First-principles data

We ran PBEsol + Landauer transport on H at the Σ = 9 (221)[1-10] symmetric tilt grain boundary in fcc Ir (interstitial site, solute coverage 2.25 atoms/nm²) (remark: the same calculation in r2SCAN missed its lab check on pure metals' clean boundaries; may not be converged) and found that its specific resistance added to the clean boundary's is 0.026 fΩ m², its specific resistance is 0.636 fΩ m², its mean electron reflection probability is 55.7 % and its Landauer conductance per area is 0.8755 ×10¹⁵ S/m².